With r²SCAN, we obtain for In2Ga4AlSb7 in Imm2 a crystallographic density Dx of 5.366 g/cm^3, a mean nearest-neighbour (NN) spacing of 2.701 Å, a lattice constant a of 4.425 Å, a b-axis length of 4.427 Å, a cell length c of 43.85 Å and an average distance from the Sb site to its 4 nearest neighbors of 2.712 Å.
Calculations on BN in P63/mmc (started as NiAs type) with r2SCAN+rVV10 yield a crystallographic density Dx of 3.837 g/cm^3, a mean nearest-neighbour (NN) spacing of 1.751 Å, a lattice constant a of 2.490 Å, a cell length c of 4.000 Å and a shortest interatomic distance involving B of 1.751 Å. When BN (zincblende, F-43m) is measured, the density is 3.49 g/cm³ (ceramic, sintered compact).
Calculations on Cd2Pb2STe3 in P3m1 with r²SCAN yield a crystallographic density Dx of 5.760 g/cm^3, a mean nearest-neighbour (NN) spacing of 2.836 Å, a lattice constant a of 4.663 Å, a cell length c of 16.14 Å and an average distance from the Pb site to its 4 nearest neighbors of 3.031 Å.
Calculations on Rb6OPo2 in P-3m1 with r²SCAN yield a crystallographic density Dx of 4.452 g/cm^3, a mean nearest-neighbour (NN) spacing of 2.987 Å, a lattice constant a of 7.985 Å, a cell length c of 6.394 Å and an average distance from the Rb site to its first coordination shell of 2.739 Å.
With r²SCAN, we obtain for SnTi3CGe3 in P3m1 a crystallographic density Dx of 5.500 g/cm^3, a mean nearest-neighbour (NN) spacing of 2.354 Å, a lattice constant a of 3.191 Å, a cell length c of 16.85 Å and an average distance from the Ti site to its first coordination shell of 2.607 Å.
Calculations on chalcopyrite Ga0.5Al0.5As with r²SCAN yield a crystallographic density Dx of 4.486 g/cm^3, a mean nearest-neighbour (NN) spacing of 2.456 Å, a lattice constant a of 5.671 Å, a cell length c of 11.35 Å and a shortest interatomic distance involving Ga of 2.458 Å.
Calculations on SrCdSn2O6 in R3 with r²SCAN yield a crystallographic density Dx of 6.890 g/cm^3, a mean nearest-neighbour (NN) spacing of 2.110 Å, a lattice constant a of 5.644 Å, a cell length c of 13.98 Å and an average distance from the Sr site to its 6 nearest neighbors of 2.613 Å.
Calculations on VRh2Pd in P4/mmm with r²SCAN yield a crystallographic density Dx of 11.00 g/cm^3, a mean nearest-neighbour (NN) spacing of 2.672 Å, a lattice constant a of 3.842 Å, a cell length c of 3.714 Å and an average distance from the Pd site to its 12 nearest neighbors of 2.687 Å.
Calculations on LaHO2 in P21/m with r²SCAN yield a crystallographic density Dx of 5.308 g/cm^3, a mean nearest-neighbour (NN) spacing of 1.683 Å, a lattice constant a of 4.447 Å, a b-axis length of 3.943 Å, a cell length c of 6.425 Å and a lattice parameter β (conventional cell) of 107.3 degrees. Experimentally, it has a density of 5360 kg/m³ (monoclinic).
With r²SCAN, we obtain for Ta2ZnGa3 in R-3m a crystallographic density Dx of 11.74 g/cm^3, a mean nearest-neighbour (NN) spacing of 2.633 Å, a lattice constant a of 5.080 Å, a cell length c of 12.08 Å and an average distance from the Ta site to its 16 nearest neighbors of 2.982 Å.
Calculations on Pt9AlGa2 in P-3m1 with r²SCAN yield a crystallographic density Dx of 17.91 g/cm^3, a mean nearest-neighbour (NN) spacing of 2.749 Å, a lattice constant a of 5.520 Å, a cell length c of 6.755 Å, a mean nearest-neighbour (NN) distance of aluminum for a coordination number of 12 of 2.752 Å and a mean nearest-neighbour (NN) distance of gallium for a coordination number of 12 of 2.762 Å.
With GGA-PBEsol, we obtain for MgMoCl6 in R-3 a crystallographic density Dx of 3.119 g/cm^3, a mean nearest-neighbour (NN) spacing of 2.384 Å, a lattice constant a of 6.097 Å, a cell length c of 16.52 Å and an average distance from the Cl site to its 2 nearest neighbors of 2.436 Å.
With r²SCAN, we obtain for Na2AgAuSe2 in P-6m2 a crystallographic density Dx of 6.204 g/cm^3, a mean nearest-neighbour (NN) spacing of 2.794 Å, a lattice constant a of 4.453 Å, a cell length c of 7.930 Å and an average distance from the Se site to its 3 nearest neighbors of 2.571 Å.
Calculations on La2PdCu in Fm-3m with r²SCAN yield a crystallographic density Dx of 7.570 g/cm^3, a mean nearest-neighbour (NN) spacing of 3.171 Å, a lattice constant a of 7.324 Å and an average distance from the Pd site to its 8 nearest neighbors of 3.171 Å.
With r²SCAN, we obtain for Zn2Cd2SeTe3 in Amm2 a crystallographic density Dx of 5.617 g/cm^3, a mean nearest-neighbour (NN) spacing of 2.624 Å, a lattice constant a of 4.376 Å, a b-axis length of 8.799 Å, a cell length c of 12.55 Å and an average distance from the Zn site to its 4 nearest neighbors of 2.624 Å.
With r²SCAN, we obtain for Sc2BiAs in R-3m a crystallographic density Dx of 6.554 g/cm^3, a mean nearest-neighbour (NN) spacing of 2.822 Å, a lattice constant a of 4.026 Å, a cell length c of 20.24 Å and an average distance from the Bi site to its 6 nearest neighbors of 2.984 Å.